Crystal; Space group; System; Method; Remark; Formation energy [eV]
BaSrPdAg; F-43m, no. 216; neutral vacancy on the strontium sublattice, 32-atom host supercell, chemical potentials taken from the elemental phases; DFT (r2SCAN); -; 1.41
Ca2LaCu4Si4; Immm, no. 71; neutral vacancy on the copper sublattice (3-fold site), 33-atom host supercell, chemical potentials taken from the elemental phases; DFT (r2SCAN); -; 1.21
Ag5BiTe6; C2/m; neutral Te interstitial, 36-atom cell, from the pure elements; hybrid DFT (HSE06); doubtful: it includes the strain energy of another functional's geometry; 0.44
Rb2KPdF6; I4/m; neutral K-on-Rb antisite, 30-atom cell, from the pure elements; DFT (r2SCAN); -; 0.11
Ru5CuAl6; Immm; neutral N interstitial, 24-atom cell, from the pure elements; DFT (PBEsol); -; 1.03
Zr8Ge2C3N3; P-3m1, no. 164; neutral carbon-on-nitrogen antisite defect (site 2 of 2), 48-atom host supercell, chemical potentials taken from the elemental phases; DFT (r2SCAN); -; 1.20
LaYSbO2; I4mm, no. 107; neutral lanthanum-on-yttrium antisite defect, 25-atom host supercell, chemical potentials taken from the elemental phases; SevenNet-l3i5 (machine-learned potential); -; -0.22
Sr2CuZn2Sb3; P6_3/mmc, no. 194; neutral copper-on-zinc antisite defect, 48-atom host supercell, chemical potentials taken from the elemental phases; DFT (r2SCAN); doubtful; 0.52
MnPd14Cu; P4/mmm, no. 123; neutral copper-on-palladium antisite defect (site 1 of 5), 32-atom host supercell, chemical potentials taken from the elemental phases; PET-OMat-S (machine-learned potential); -; -0.27
TiNbAl2; P4/mmm, no. 123; neutral titanium-on-aluminum antisite defect, 32-atom host supercell, chemical potentials taken from the elemental phases; MS0; doubtful: it includes the strain energy of another functional's geometry; 0.82
ScTiP; P4/nmm, no. 129; neutral titanium-on-phosphorus antisite defect, 48-atom host supercell, chemical potentials taken from the elemental phases; hybrid DFT (HSE06); doubtful: it includes the strain energy of another functional's geometry; 6.09
ordered W0.25Mo0.75Se1.75Te0.25; Pm, no. 6; neutral hydrogen interstitial, 24-atom host supercell, chemical potentials taken from the elemental phases; DFT (LDA); doubtful: it includes the strain energy of another functional's geometry; 0.64